DFT results

When PtNi3Ge4 [Pmc21] (+3% uniaxial strain along [100]) is calculated with SevenNet-0 (machine-learned potential), the total energy per atom referenced to zero strain is 2.023 meV per atom and the longitudinal stress in uniaxial tension (+) or compression (−) is 1.645 GPa.
We ran PBEsol on rock-salt GeC and found that its bulk modulus K is 187 GPa.
When a sheet of Sb2Se2Te (+2.25% biaxial strain in its plane) is calculated with r2SCAN, the reciprocal of the direction-averaged inverse hole effective mass is 0.520 m_e.
We ran PET-OMAD-S (machine-learned potential) on CaTi2Pb2 [#129] (at 2 GPa) and found that its volume is 24 Å3/atom.
When InVO4 [#88] is calculated with vdW-DF, the computed energy gap is 1.7 eV.
When GaP [#166] is calculated with PET-MAD-S 1.6 (machine-learned potential), the polycrystalline shear modulus in the Voigt-Reuss-Hill approximation is 50.72 GPa, the polycrystalline Young's modulus (Hill) is 124.9 GPa, the ΔE relative to the WZ phase is 123.0 meV per atom, the Voigt-Reuss-Hill Poisson ratio ν_VRH is 0.231, the Vickers hardness H_V from an empirical formula is 7.658 GPa and the polycrystalline longitudinal sound velocity is 5.930 km/s. When GaP (F-43m) is measured, the shear modulus is 56 GPa (polycrystal, 298 K), the Young's modulus is 142 GPa, the Poisson's ratio is 0.31 (single crystal), the Knoop hardness is 9.5 GPa and the longitudinal speed of sound is 6.33 km/s.
We ran r2SCAN on RuPt2NiSi4 [#6] and found that its DOS within ~0.2 eV of E_F is 0.258 states/eV per atom, its spin polarization ratio near the Fermi energy is 6.08 % and its largest local spin magnetic moment μ_spin is 0.328 μB.
When InAuN2 [#166] is calculated with PET-MAD-S 1.6 (machine-learned potential), the softest optical mode frequency at q = 0 (negative if unstable) is -309.9 cm^-1.